Simulation summary

r2SCAN predicts that SnCd3Na2O6 (space group P3112) has a bulk modulus B of 111 GPa. r2SCAN predicts that Ga4AlAs5 (space group I-4) has a bulk modulus B of 73 GPa. PBEsol gives InPd2Ca (space group Fm-3m) a bulk modulus B of 97 GPa. r2SCAN+rVV10 predicts that CdCs2GeO4 (space group Pca21) has a bulk modulus B of 57 GPa. PBEsol predicts that Bi4Ta6Nb12O13 (space group P4/mmm) has a bulk modulus B of 162 GPa. r2SCAN+rVV10 gives BaPo (space group P63/mmc) a bulk modulus B of 29 GPa. r2SCAN+rVV10 gives TiSrTl2S4 (space group P21212) a bulk modulus B of 34 GPa. r2SCAN predicts that BeI2 (space group Pna21) has a bulk modulus B of 13 GPa. r2SCAN predicts that Be18Si5C14 (space group P-4m2) has a bulk modulus B of 213 GPa. r2SCAN+rVV10 gives ordered W0.25Mo0.75Se2 (space group P-6m2) a bulk modulus B of 51 GPa. r2SCAN gives AgGaSeS (space group Cc) a bulk modulus B of 61 GPa. r2SCAN+rVV10 gives Sr2NdO3 (space group Immm) a bulk modulus B of 114 GPa. r2SCAN predicts that AlNb2C MAX phase has a bulk modulus B of 186 GPa. As measured, it has a bulk modulus of 165 GPa (sound velocities). r2SCAN predicts that CoMgGe (space group P4/nmm) has a bulk modulus B of 90 GPa. r2SCAN+U predicts that V2CaO4 (space group P21/c) has a bulk modulus B of 183 GPa. r2SCAN gives Pt6AsS11 (space group P2/m) a bulk modulus B of 51 GPa. r2SCAN gives AuLuSi (space group F-43m) a bulk modulus B of 108 GPa. r2SCAN gives NH4GeBO4 (space group Pna21) a bulk modulus B of 76 GPa. r2SCAN gives Pd6PH3 (space group P4mm) a bulk modulus B of 169 GPa. r2SCAN gives Zn8Si18O47B2 (space group C2) a bulk modulus B of 41 GPa. r2SCAN gives GdSbSiO6 (space group P312) a bulk modulus B of 177 GPa. r2SCAN predicts that DyRe2 (space group P63/mmc) has a bulk modulus B of 217 GPa. r2SCAN predicts that LaSi3N5 (space group P212121) has a bulk modulus B of 178 GPa. r2SCAN+rVV10 predicts that Te5Se (space group I4/mmm) has a bulk modulus B of 58 GPa. r2SCAN predicts that SnTh3O8 (space group P2/c) has a bulk modulus B of 184 GPa. r2SCAN gives HfLiS2 (space group Fd-3m) a bulk modulus B of 73 GPa. r2SCAN predicts that tetragonal scheelite BiVO4 (space group I41/a) has a bulk modulus B of 138 GPa. In experiments on BiVO4 (C2/c), the bulk modulus is 150 GPa. r2SCAN gives Mg3MoO6 (space group R3) a bulk modulus B of 150 GPa. r2SCAN predicts that Cs2ZnTiO4 (space group I-4) has a bulk modulus B of 58 GPa. r2SCAN gives Zn6La2Si3 (space group P-62m) a bulk modulus B of 87 GPa. r2SCAN gives BeCo2Si (space group Fm-3m) a bulk modulus B of 241 GPa. r2SCAN+rVV10 predicts that Sr8BiSb3Se2 (space group C2) has a bulk modulus B of 35 GPa.